Simulation summary

ordered Mg$_{0.5}$Cd$_{0.5}$HOF (Pm)
functional: DFT-PBEsol
enthalpy of formation: -1.99 eV/atom

AgGa$_{2}$IS$_{3}$ (Cm)
functional: DFT-HSE06
enthalpy of formation: -0.67 eV/atom